Calculated properties

Compound  Symmetry  System  Functional  Remark  Result
Ti5Si(10-10)  R32, no. 155  4.3-Å-thick slab  HSE06  -  electron work function 3.85 eV
Ga2Pd7Sc(100)  I4/mmm, no. 139  8.0-Å-thick slab  vdW-DF  doubtful: it includes the strain energy of another functional's geometry  specific surface energy 1.28 J/m²